Simulation summary

Compound & Space group & Case & Functional & Remark & Result \\
\hline
InP (indium(III) phosphide) & #216 & APB on (110), after sliding sideways from the ideal structure, under 3% compressive strain along the plane's normal, counting the work against that constant stress, repeated every 28 Å & TASK on r2SCAN geometries & not checked against measurements & theoretical band-gap shrinkage 0.495 eV; valence band edge shift with respect to the perfect crystal 0.423 eV; conduction band minimum relative to that of the pristine bulk -0.073 eV \\
hydroxylated α-Al$_{2}$O$_{3}$(0001) (15.3 bridging OH/nm²) & - & surface O atom (bonded to H and 2 Al, and to Ru of the adsorbate; donating 2 H bonds to O; level with the adsorbate-free surface's top heavy atom; one of 2 alike) beside the adsorbed product of the step O-H* + Ru(EtCp)2 → O-Ru(EtCp)* + EtCpH, coverage 0.73 per nm² & HSE06 ΔSCF on r2SCAN+rVV10 geometries & its lab check passed, but had no case like this; the product may have lower forms & O 1s core-level binding energy (CLBE, from the surface's pre-adsorption vacuum level, aligned to one measured peak) 535.54 eV; O 1s CLS relative to the substrate component 1.39 eV \\
Ru(0001) surface with a 1/4 ML p(2×2) oxygen adlayer in hcp hollow sites & - & Cl atom (in Cl2Ge; bonded to Ge, and to Ru of the surface) of reacted GeCl4 (split into Cl2Ge (on O and Ru) and 2 × Cl (on Ru)), coverage 0.99 per nm² & r2SCAN ΔSCF on r2SCAN+rVV10 geometries & not checked against measurements; other products may be lower & Cl 2p3/2 core-electron binding energy shift (ΔCEBE) relative to Cl bound to Ge in an isolated GeCl$_{4}$ molecule once the adsorbate-free substrate's work function is added -3.14 eV; initial-state contribution to the Cl 2p3/2 core-level shift relative to Cl bonded to Ge in gas-phase GeCl$_{4}$, with the work function of the adsorbate-free surface added -0.25 eV; final-state contribution to the Cl 2p3/2 core-level shift relative to Cl bonded to Ge in gas-phase GeCl$_{4}$, with the work function of the adsorbate-free surface added -2.89 eV \\
amorphous In-Ga-Zn oxide (In:Ga:Zn = 1:3:2) & - & Ga atom (bonded to 5 O; 3.64 Å from the defect) at an O vacancy (charge 0; the missing O was bonded to 3 Ga; nearest metals Ga at 1.4 Å, Ga at 1.6 Å, Ga at 3.3 Å, Zn at 3.3 Å and Zn at 3.3 Å) & LAK on r2SCAN geometries & such values missed their lab check; a learned potential made the glass & ⁷¹Ga quadrupole coupling C_Q (eQV_zz/h) -17.8 MHz \\
bare NiO(100) & - & etch step *Ni + *OH + HCl(g) → *Ni-Cl + H2O(g) (HCl turning OH into H2O; once the site has reacted with 1 HCl), 1.38 nm² cell & r2SCAN+rVV10 & no Hubbard U & Bader charge of the reacting O atom in the activated complex -1.28 e; Bader charge of the reacting Cl atom in the activated complex -0.54 e; Bader charge of the reacting H atom in the activated complex 0.48 e \\
TiN (titanium mononitride) & #225 & Ag$_{\mathrm{i}}$ defect & r²SCAN & - & Ag Bader charge 0.30 e; local magnetic moment on Ag 0.0 μB; defect relaxation volume 27.4 Å³; shortest Ag-N interatomic distance 2.07 Å; shortest Ag-Ti interatomic distance 2.29 Å \\
suspended 6-cation-layer-thick membrane cut parallel to the (101) plane of polar orthorhombic HfO$_{2}$ (Pmn2_1) & - & indexed on a 3.4 × 5.1 × 3.8 Å cell, with 1 × (OH⁻ added on the positive face and H⁺ added on the negative face) per 26 Å² cell, faces named by its polarization as cut & LDA on r2SCAN+rVV10 geometries & not checked against measurements; the film left that phase as it relaxed, and what it became depends on the search & surface excess energy per unit area relative to the parent crystal and gaseous H$_{2}$O at 0 K, averaged over both sides 1.349 J/m2; relative energy (references: bulk monoclinic P21/c and free H$_{2}$O, 0 K) 467.7 meV per cation \\
reaction CH$_{3}$OH* + Br* → CH$_{3}$O* + HBr* on the Mo(110) surface & - & - & harmonic transition-state theory on rev-vdW-DF2 & this method missed its lab check on barriers & log10 of the forward rate constant in s⁻¹ at 200 °C, per site at unit coverages 0.1; log10 of the forward rate constant in s⁻¹ at 300 °C, per site at unit coverages 2.3; log10 of the forward rate constant in s⁻¹ at 400 °C, per site at unit coverages 3.8; log10 of the backward rate constant in site⁻¹ s⁻¹ at 300 °C and unit coverages 10.0 \\